Simulation summary

- amorphous InGaZnO4 (cooled at 3 K/ps), O atom (neighbours Ga at 1.80 Å (which has 4 O), In at 2.08 Å (6 O), In at 2.31 Å (5 O)), defect-free, quenched sample 1, 1 eV broadening, energy scale calibrated to ZnO's measured peak: r2SCAN with a full core hole (remark: not checked against measurements; a learned potential made the glass) peak cross-section of the O K-edge absorption (1st of 2 peaks) 0.98 Mb, peak cross-section of the O K-edge absorption (2nd of 2 peaks) 0.90 Mb